Computed values

Formula & Symmetry & Method & Result \\
\hline
AgTh2(PO4)3 & Cc, #9 & r²SCAN & average Bader volume per Ag atom 21.9 Å3; average Bader volume per Th atom 16.8 Å3; average Bader volume per P atom 2.8 Å3; average Bader volume per O atom 14.5 Å3 \\
NaCoF3 & Cmcm & r²SCAN+U & average Bader volume per Na atom 7.8 Å3; average Bader volume per Co atom 9.1 Å3; average Bader volume per F atom 13.3 Å3 \\
Rb3Ce2PuSe6 & C2/m, #12 & r²SCAN+rVV10 & average Bader volume per Rb atom 28.9 Å3; average Bader volume per Ce atom 21.6 Å3; average Bader volume per Pu atom 22.1 Å3; average Bader volume per Se atom 39.7 Å3 \\
Ce3PrNd2N6 & C2/m, #12 & r²SCAN & average Bader volume per Ce atom 17.8 Å3; average Bader volume per Pr atom 18.7 Å3; average Bader volume per Nd atom 18.1 Å3; average Bader volume per N atom 15.4 Å3 \\
Y5RhZn4 & P4/mmm & r²SCAN & average Bader volume per Y atom 16.9 Å3; average Bader volume per Rh atom 28.1 Å3; average Bader volume per Zn atom 27.0 Å3 \\
K2AgIrBr6 & R-3, #148 & r²SCAN+rVV10 & average Bader volume per K atom 21.9 Å3; average Bader volume per Ag atom 19.4 Å3; average Bader volume per Ir atom 16.7 Å3; average Bader volume per Br atom 33.3 Å3 \\
HfNb2C2 & Immm, #71 & r²SCAN & average Bader volume per Hf atom 14.3 Å3; average Bader volume per Nb atom 15.0 Å3; average Bader volume per C atom 12.6 Å3 \\
Pd8Ga & I4/mmm, #139 & r²SCAN & average Bader volume per Pd atom 15.4 Å3; average Bader volume per Ga atom 10.9 Å3 \\
Mg8AuGa2 & Immm, #71 & r²SCAN & average Bader volume per Mg atom 7.8 Å3; average Bader volume per Au atom 56.8 Å3; average Bader volume per Ga atom 49.2 Å3 \\
C12H16B2Mg & P21/c, #14 & r²SCAN+rVV10 & average Bader volume per Mg atom 5.6 Å3; average Bader volume per B atom 3.6 Å3; average Bader volume per C atom 13.5 Å3; average Bader volume per H atom 7.2 Å3 \\
MoAlB4 & Immm & r²SCAN & average Bader volume per Mo atom 12.4 Å3; average Bader volume per Al atom 4.0 Å3; average Bader volume per B atom 8.7 Å3 \\
TiNbZn2 & P4/mmm, #123 & r²SCAN & average Bader volume per Ti atom 11.2 Å3; average Bader volume per Nb atom 17.5 Å3; average Bader volume per Zn atom 16.6 Å3 \\